DFT results

At the rev-vdW-DF2 level, *Zn(C2H5)2 → *Zn(C2H5) + *C2H5 on Mo(110) (C2H5 precoverage 3.6 nm⁻²) (1.12 nm² surface supercell) (remark: the layer rearranges into a higher form than its reference, and a lower one may exist) shows a Zn-C distance in the transition state (breaking bond) of 2.79 Å, a magnitude of the transition state's imaginary frequency (rigid slab) of 165 cm-1, a net Bader charge on the adsorbate in the transition state of -0.57 e and a zero-point correction to the forward barrier of -0.02 eV.